Computed values

r²SCAN+rVV10 predicts that a trigonal Sb<sub>2</sub>Te(0001)/chalcopyrite AgAlTe<sub>2</sub>(101) stack has a closest atomic contact across the interface of 2.77 Å and a potential step due to the interface dipole of -0.21 eV.
r²SCAN with HSE06 band edges gives CdSe(10-10) with a Sm overlayer (remark: this method failed a lab check: a barrier's change between two contacts on one III–V crystal; this method failed a lab check: a barrier's change between two nitrides or other such compounds on Si or Ge; 4f levels left out) a barrier height Φ<sub>Bn</sub> of -0.54 eV and a barrier height Φ<sub>Bp</sub> of 1.96 eV.
r²SCAN+rVV10 gives P63/mcm Zr5Ge3(0001) on Fm-3m Ac(111) a work of interfacial separation of 2.22 J m⁻², a closest atomic contact across the interface of 3.05 Å and a work function difference (Zr<sub>5</sub>Ge<sub>3</sub> minus Ac) of -0.07 eV.
r²SCAN+rVV10 gives Ia-3 Lu2O3(110) on Im-3m Nb(110) (remark: this method missed its lab check) a film ε<sub>∞</sub>,zz (z along the surface normal) of 3.95.
r²SCAN+rVV10 gives an orthorhombic antiperovskite Ba<sub>3</sub>GeO(010)/vacancy-ordered double perovskite Cs<sub>2</sub>ZrCl<sub>6</sub>(100) stack a work of interfacial separation of 0.73 J m⁻², a closest atomic contact across the interface of 2.76 Å and a potential step due to the interface dipole of 0.46 eV.
r2SCAN meta-GGA gives 3C-SiC(001) with a TiGa<sub>3</sub> overlayer an interfacial energy γ of 2.06 J m⁻².
r²SCAN with HSE06 band edges gives Gd3Si5 on AlP(001) (remark: this method failed a lab check: a barrier's change between two contacts on one III–V crystal; this method failed a lab check: a barrier's change between two nitrides or other such compounds on Si or Ge; 4f levels left out) a barrier height Φ<sub>Bn</sub> of 0.30 eV and a barrier height Φ<sub>Bp</sub> of 1.96 eV.
r²SCAN+rVV10 with HSE06 band edges gives the PbF<sub>2</sub>(110)–Sb(0001) interface a barrier height Φ<sub>Bn</sub> of 2.63 eV.